Computed values

With r2SCAN with semicore states, we obtain for an O atom (bonded to 2 Ga and 1 Zn at 1.87 to 1.95 Å) in amorphous gallium-zinc oxide (1:1 Ga:Zn) (defect-free, melt-quenched sample 8) (remark: such values missed their lab check; a learned potential made the glass) an electric quadrupole coupling constant C_Q of the O-17 nucleus of 5.70 MHz.

With r²SCAN, we obtain for an O atom (bonded to 1 In and 2 Ga; 2.96 Å from the defect) at interstitial H (charge -1; as a hydroxyl; nearest metals Ga at 2.5 Å, In at 2.7 Å, In at 2.8 Å, In at 3.2 Å and Ga at 3.2 Å) in amorphous In-Ga-Zn-O (In:Ga:Zn = 1:4:1) (remark: such values missed their lab check; a learned potential made the glass; metals trap two of the electrons, and in HSE06 such forms are almost never as stable as charge +1) an electric quadrupole coupling constant C_Q of the O-17 nucleus of 5.49 MHz and an asymmetry ηQ of the quadrupole coupling tensor of 0.05.

With r²SCAN, we obtain for an O atom (bonded to 2 In and 1 Zn; 2.80 Å from the defect) at interstitial H (charge -1; as H on metal; nearest metals In at 1.8 Å, Zn at 2.2 Å, In at 2.8 Å, In at 3.2 Å and In at 3.2 Å) in amorphous In-Ga-Zn oxide (In:Ga:Zn = 10:1:1) (remark: such values missed their lab check; a learned potential made the glass; usually not the lowest form at this charge; includes a lasting rearrangement of the glass) an electric quadrupole coupling constant C_Q of the O-17 nucleus of 4.98 MHz and an asymmetry ηQ of the quadrupole coupling tensor of 0.41.

Calculations on an O atom (bonded to 1 Ga and 2 Zn; 2.55 Å from the defect) at an O vacancy holding one H (charge -1; as H on metal; the missing O was bonded to 2 In, 1 Ga and 1 Zn; nearest metals In at 1.8 Å, Zn at 1.9 Å, Ga at 2.3 Å, In at 2.6 Å and Zn at 3.0 Å) in InGaZnO4 (amorphous) with r²SCAN (remark: such values missed their lab check; a learned potential made the glass; it may ionize in a larger cell; metals trap two of the electrons, and in HSE06 such forms are almost never as stable as charge +1) yield an electric quadrupole coupling constant C_Q of the O-17 nucleus of 5.38 MHz and an asymmetry ηQ of the quadrupole coupling tensor of 0.26.

Calculations on an O atom (bonded to 2 In and 2 Ga; 3.57 Å from the defect) at an O vacancy (charge +2; the missing O was bonded to 3 In and 1 Ga; nearest metals In at 2.4 Å, In at 2.5 Å, Ga at 2.7 Å, In at 2.7 Å and Ga at 3.2 Å) in amorphous indium-gallium oxide (1:1 In:Ga) with r²SCAN (remark: such values missed their lab check; a learned potential made the glass; the structure isn't a minimum in HSE06) yield an electric quadrupole coupling constant C_Q of the O-17 nucleus of 2.35 MHz and an asymmetry ηQ of the quadrupole coupling tensor of 0.62.

Calculations on an O atom (bonded to 2 In and 2 Zn; 3.07 Å from the defect) at an O vacancy holding one H (charge +1; as H on metal; the missing O was bonded to 3 In and 1 Zn; nearest metals Zn at 1.9 Å, In at 2.1 Å, In at 2.2 Å, In at 2.8 Å and Zn at 3.0 Å) in amorphous In-Ga-Zn oxide (In:Ga:Zn = 5:1:3) with HSE06 on r2SCAN geometries (remark: such values missed their lab check; a learned potential made the glass) yield an electric quadrupole coupling constant C_Q of the O-17 nucleus of 2.17 MHz.

With HSE06 on r2SCAN geometries, we obtain for an O atom (bonded to 3 Ga; 2.90 Å from the defect) at an O vacancy holding one H (charge +1; as H on metal; the missing O was bonded to 1 In and 2 Ga; nearest metals Ga at 1.6 Å, Ga at 2.0 Å, In at 2.5 Å, Ga at 3.3 Å and Ga at 3.6 Å) in amorphous indium-gallium oxide (1:5 In:Ga) (remark: such values missed their lab check; a learned potential made the glass) an electric quadrupole coupling constant C_Q of the O-17 nucleus of 5.93 MHz.

Calculations on an O atom (bonded to 2 In and 1 Zn; 3.52 Å from the defect) at an O vacancy with one H 3.9 Å away (charge -1; as H on metal; the missing O was bonded to 2 In and 1 Zn; the metals nearest to the vacant site are Ga at 1.1 Å, Zn at 1.8 Å, Zn at 2.0 Å, In at 3.3 Å and Zn at 3.4 Å) in amorphous In-Ga-Zn-O (In:Ga:Zn = 3:1:1) with HSE06 on r2SCAN geometries (remark: such values missed their lab check; a learned potential made the glass; it may ionize in a larger cell; metals trap two of the electrons, and in HSE06 such forms are almost never as stable as charge +1) yield an electric quadrupole coupling constant C_Q of the O-17 nucleus of 4.63 MHz.

With r²SCAN, we obtain for an O atom (bonded to 4 Ga; 3.72 Å from the defect) at interstitial H (charge +1; as a hydroxyl; nearest metals Ga at 2.4 Å, Ga at 2.4 Å, Ga at 2.4 Å, In at 2.8 Å and In at 2.9 Å) in amorphous In-Ga oxide (In:Ga = 2:1) (remark: such values missed their lab check; a learned potential made the glass) an electric quadrupole coupling constant C_Q of the O-17 nucleus of 1.64 MHz and an asymmetry ηQ of the quadrupole coupling tensor of 0.33.

With r²SCAN, we obtain for an O atom (bonded to 1 In, 1 Ga and 2 Zn; 2.90 Å from the defect) at an O vacancy holding one H (charge -1; as H on metal; the missing O was bonded to 1 In and 2 Zn; nearest metals Zn at 1.8 Å, Zn at 2.0 Å, In at 2.1 Å, In at 3.3 Å and Ga at 3.4 Å) in amorphous In-Ga-Zn oxide (In:Ga:Zn = 3:1:2) (remark: such values missed their lab check; a learned potential made the glass; it may ionize in a larger cell; metals trap two of the electrons, and in HSE06 such forms are almost never as stable as charge +1) an electric quadrupole coupling constant C_Q of the O-17 nucleus of -2.03 MHz and an asymmetry ηQ of the quadrupole coupling tensor of 0.72.

With HSE06 on r2SCAN geometries, we obtain for an O atom (bonded to 2 In and 1 Zn; to 2 In, 1 Ga and 1 Zn without the defect; 2.24 Å from the defect) at an O vacancy (charge +2; the missing O was bonded to 2 In and 2 Zn; nearest metals In at 1.8 Å, Zn at 2.0 Å, Zn at 2.3 Å, In at 3.0 Å and Ga at 3.3 Å) in amorphous In-Ga-Zn-O (In:Ga:Zn = 2:3:1) (remark: such values missed their lab check; a learned potential made the glass) an electric quadrupole coupling constant C_Q of the O-17 nucleus of 5.91 MHz.

Calculations on an O atom (bonded to 1 In and 3 Ga; to 1 In and 2 Ga without the defect; 3.26 Å from the defect) at interstitial H (charge +1; as a hydroxyl; nearest metals Ga at 2.3 Å, Ga at 2.7 Å, In at 2.7 Å, Ga at 2.8 Å and Ga at 2.9 Å) in amorphous indium-gallium oxide (1:2 In:Ga) with r²SCAN (remark: such values missed their lab check; a learned potential made the glass; includes a lasting rearrangement of the glass) yield an electric quadrupole coupling constant C_Q of the O-17 nucleus of 4.05 MHz and an asymmetry ηQ of the quadrupole coupling tensor of 0.28.